First-principles data

crystal, symmetry, method, DOS within ~0.2 eV of E_F [states/eV per atom]
Ge2S2SeTe, P3m1, r2SCAN+rVV10, 0.410